DFT results

GeI₄ (I-42m, #121) by PBEsol+D3 => computed energy gap 1.56 eV
C26H26Br2N2Te3 (P-1) by rVV10 => computed energy gap 0.77 eV
NbTi₃C₂N₂ (R3m, #160), uniaxially strained by -4.5% along [11-20] by HSE => mean atomic volume 9.7 A^3/atom
Al₅In₂P₅Sb₂ (R3m, #160) by GGA-PBEsol => mean atomic volume 24.2 A^3/atom